[DFT (r2SCAN)] Y3GaS2 [Immm]: unscreened Drude plasma energy = 2.94 eV, lowest of the three principal unscreened plasma energies = 2.55 eV, lowest plasmon frequency = 14.48 eV, percentage of solar radiation absorbed by an opaque slab = 54 %, daylight transmission at 10 nm thickness = 42 %, width of the hyperbolic frequency range = 0.00 eV
[DFT (r2SCAN)] BaN2 [I4/mmm, No. 139]: 5p-projected electron count per Ba site in the occupied bands = 5.9, band center ε_5p − E_F of occupied Ba states = -13.75 eV, 2p-projected electron count per N site in the occupied bands = 3.6, band center ε_2p − E_F of occupied N states = -5.48 eV
[DFT (r2SCAN)] Mg5AgIn6 [Immm, No. 71]: C11 = 85.1 GPa, C12 = 33.8 GPa, C13 = 32.3 GPa, C22 = 85.9 GPa, C23 = 34.3 GPa, C33 = 84.7 GPa
[r2SCAN+rVV10 shifted to the HSE06 gap] C15H15O2RuS [P-1, No. 2]: refractive index at 589 nm for light polarized at 47° to a = 1.84, refractive index at 589 nm for light polarized at 34° to b = 1.97, n(589 nm) at 20° from c = 2.10